We ran transition-state theory on HSE06-D3(BJ)//r2SCAN+rVV10 on the etch step (*O)SiF3 + HF(g) + NH3(g) → *OH + NH3(g) + SiF4(g) (HF breaking the last Si-O back bond, with NH3 as the proton's relay; once the site has reacted with 2 HF) on α-cristobalite SiO2(101) with 4.9 ≡Si-OH per nm² (one OH per surface Si bearing it) (A = 1.63 nm² per surface cell) (remark: r2SCAN+rVV10 missed its lab check on barriers; a higher saddle may lie on the way; a lower path may exist; the products lie above the transition state) and found that its log10 of the rate constant of crossing the barrier in s⁻¹ (from the adsorbed state, 25 °C) is -2.0, its log10 of the rate constant of crossing the barrier in s⁻¹ (from the adsorbed state, 250 °C) is 4.5 and its log10 of the rate constant of crossing the barrier in s⁻¹ (from the adsorbed state, 600 °C) is 8.0. When the reaction P(SiH3)3(g) → P(SiH3)2* + SiH3* (dissociative adsorption) at neighbouring atoms of two dimers in one row (bare Si and bare Si) on otherwise hydrogen-covered silicon (001)-(2×1) surface (lateral cell area of 2.36 nm²) is calculated with transition-state theory on rev-vdW-DF2//r2SCAN+rVV10 (remark: r2SCAN+rVV10 missed its lab check on barriers; a lower path may exist), the log10 of the rate constant of crossing the barrier in s⁻¹ (from the adsorbed state, 400 °C) is 11.8, the log10 of the rate constant of crossing the barrier in s⁻¹ (from the adsorbed state, 600 °C) is 12.0, the log10 of the rate constant of crossing the barrier in s⁻¹ (from the adsorbed state, 800 °C) is 12.1 and the log10 of the rate constant of crossing the barrier in s⁻¹ (from the adsorbed state, 1000 °C) is 12.2.